DFT results

Q: What does r2SCAN give for LaO₆Ra₂Ta [C2/m, #12]?
A: The formation enthalpy is -3.32 eV atom⁻¹.

Q: What does r2SCAN give for Th2Rh2Pb [P4/mbm]?
A: The formation enthalpy is -0.89 eV atom⁻¹.

Q: What does LDA give for AlBa₃F₅Sn [R3m, #160]?
A: The formation enthalpy is -3.14 eV atom⁻¹.

Task: estimate the r2SCAN result for Al₄Th₂U [Immm, #71].
Answer: formation enthalpy -0.24 eV atom⁻¹

Q: What does r2SCAN give for Ho₂PtRu [P4/mmm, #123]?
A: The formation enthalpy is -0.94 eV atom⁻¹.

Q: What does r2SCAN+rVV10 give for IrSn₂ [Fm3̄m, #225]?
A: The formation enthalpy is -0.32 eV atom⁻¹.

Task: estimate the r2SCAN+rVV10 result for BaSrTe2 [R-3m].
Answer: formation enthalpy -2.07 eV atom⁻¹

Task: estimate the r2SCAN result for Sr2HfCo4Si4 [I4/mmm].
Answer: formation enthalpy -0.53 eV atom⁻¹

Q: What does PBE give for CuSi₂Zr [P4/nmm, #129]?
A: The formation enthalpy is -0.54 eV atom⁻¹.

Q: What does r2SCAN+rVV10 give for PbFCl-type FLaSe?
A: The formation enthalpy is -3.38 eV atom⁻¹.

Q: What does r2SCAN give for As₂Bi₂O₁₂Si₃ [I2₁3, #199]?
A: The formation enthalpy is -2.11 eV atom⁻¹.

Q: What does r2SCAN give for BaNa₈O₅ [P3̄m1, #164]?
A: The formation enthalpy is -1.55 eV atom⁻¹.